Computed values

formula	space group	case	method	remark	result
tetragonal Bi$_{2}$Rb$_{2}$O$_{5}$	P4/mmm	-	r²SCAN	-	ratio of the second-largest to the largest principal plasma energy 1; ⟨ε$_{2}$^inter⟩ (λ = 800–2500 nm) 0.2; ⟨σ$_{abs}$⟩/V over the 700–1350 nm band for a small sphere in H₂O 20.4 μm² per μm³; ⟨σ$_{abs}$⟩/V over the 400–700 nm band for a small sphere in H₂O 22.3 μm² per μm³
monoclinic Cu$_{3}$AcCa$_{2}$O$_{6}$	C2/m	-	r2SCAN+rVV10	-	ratio of the second-largest to the largest principal plasma energy 0.97
tetragonal HgSr$_{2}$Na$_{2}$	P4/mmm	-	r²SCAN	-	ratio of the second-largest to the largest principal plasma energy 0.90
tetragonal BiSr$_{2}$	I4/mmm	-	r2SCAN+rVV10	only rough, in a semimetal	ratio of the second-largest to the largest principal plasma energy 1
orthorhombic Cu$_{2}$Sr$_{2}$O$_{5}$	Pbam	-	r²SCAN	only rough, in a semimetal	ratio of the second-largest to the largest principal plasma energy 0.51
tetragonal Cu$_{2}$BaAs$_{2}$	I4/mmm	-	r²SCAN	-	ratio of the second-largest to the largest principal plasma energy 1; CIELAB a* − b* -3
cubic NbRaO$_{3}$	Pm$\bar{3}$m	-	r²SCAN	-	ratio of the second-largest to the largest principal plasma energy 1; CIELAB a* − b* 40
ThHfN2	R-3m	-	r²SCAN	-	ratio of the second-largest to the largest principal plasma energy 1
Cs3Pt2Ge2Br	Cmcm	wavelength: 633, thickness: 10	r2SCAN+rVV10	-	ratio of the second-largest to the largest principal plasma energy 0.12; LSPR quality factor −ε′/ε″ (λ = 633 nm) 0.00; width of the hyperbolic energy window 1.65 eV
hexagonal HgAuK$_{3}$C$_{16}$	P$\bar{6}$m2	-	r²SCAN	-	ratio of the second-largest to the largest principal plasma energy 1; CIELAB a* − b* 1
orthorhombic Hg$_{2}$Rb	Imma	-	r²SCAN	-	ratio of the second-largest to the largest principal plasma energy 0.98
TiPdGe	Pnma	-	r²SCAN	only rough, in a semimetal	ratio of the second-largest to the largest principal plasma energy 0.91
ScAuGe	P63mc	-	r²SCAN	only rough, in a semimetal	ratio of the second-largest to the largest principal plasma energy 1
tetragonal PdSr$_{2}$Na$_{2}$	I4/mmm	-	r²SCAN	-	ratio of the second-largest to the largest principal plasma energy 0.92